Computed values

Formula; Symmetry; System; Method; Remark; Substitution energy [eV]
WTaS4; #187; I(S) defect (next to 3 Ta), 1 in 16; PET-OMat-S (machine-learned potential); doubtful: it includes the strain energy of another functional's geometry; 0.71
HgZnTe2; R3m; Au substituting for Zn, 1 in 7; PET-MAD-S 1.6 (machine-learned potential); -; 1.34
SnTiS3Se; #156; Sb(Sn) defect, 1 in 4; r2SCAN+rVV10; doubtful: it includes the strain energy of another functional's geometry; 1.21
ordered Mg0.4Zn0.6O; #8; Ag(Zn) defect (site 3 of 3), 1 in 9; MACE-MPA-0 (machine-learned potential); -; 3.27
SnSi3; P-3m1; Ge substituting for Si (next to 4 Si), 1 in 24; DFT-PBE; doubtful: it includes the strain energy of another functional's geometry; -0.06
Al2GaSb3; #119; Se(Sb) defect (next to 4 Al), 1 in 15; DFT-PBEsol; -; -0.11
WSSe; P-6m2; Te substituting for Se (site 2 of 2), 1 in 16; PBE+D3(BJ); -; 0.96
Si4C3Ge; #25; Ga(Si) defect (next to 2 C), 1 in 16; DFT (r2SCAN); -; -0.70
SnSi2CGe2; P3m1; N substituting for C, 1 in 4; DFT-PBEsol; -; -0.99
ordered In0.25Ga0.75Se0.75S0.25; #156; As(Se) defect (site 1 of 3), 1 in 12; r2SCAN+D4; -; 1.60
ordered Sn0.4Si0.6C; #160; B(Si) defect (site 2 of 3), 1 in 9; DFT-PBE; doubtful: it includes the strain energy of another functional's geometry; 2.58
ordered Sn0.5Ge0.5Se2; #164; Ga(Sn) defect, 1 in 4; DFT (LDA); -; 0.12
β-Si3N4; P63/m; C substituting for N (site 1 of 2), 1 in 24; MACE-MPA-0 (machine-learned potential); -; 2.88
In3PAs2; #156; C(P) defect, 1 in 4; SevenNet-0 (machine-learned potential); -; 3.50
PbLi3; #225; Bi(Pb) defect, 1 in 8; PET-OMAD-S (machine-learned potential); -; -0.74
ZrTi3Si8; Amm2; Al substituting for Si (next to 2 Si, 4 Ti and 2 Zr), 1 in 24; DFT-PBEsol; -; 0.41
YN; P63/mmc; C substituting for N, 1 in 24; MACE-MPA-0 (machine-learned potential); -; 3.89
gamma-brass Zn11Ir2; -; Ru(Ir) defect, 1 in 4; PW91; doubtful: it includes the strain energy of another functional's geometry; 0.65
Cd2Zn3S5; Cm; Cu substituting for Zn (site 2 of 3), 1 in 9; PET-OMat-S (machine-learned potential); -; 1.58
ordered Si0.75Ge0.25; #44; P(Ge) defect, 1 in 8; revPBE; doubtful: it includes the strain energy of another functional's geometry; 0.22
ordered Ge0.5Si0.5O2; #4; N(O) defect (site 1 of 4), 1 in 16; DFT-PBEsol; -; 5.00
Zr8C3N5; #8; B(C) defect (site 2 of 3), 1 in 9; PET-OMAD-S (machine-learned potential); -; 0.99
trigonal GaB2As3; P3m1; Zn incorporated on the B sublattice (site 1 of 4), 1 in 16; DFT (LDA); doubtful: it includes the strain energy of another functional's geometry; -0.32
PtBaSi3; #107; Ca(Ba) defect, 1 in 5; DFT (r2SCAN); -; -0.06